GFN1-xTB (tight binding) gives rhombohedral In4AlP5 (space group #160) a cell volume per atom of 25.4 Å³ per atom.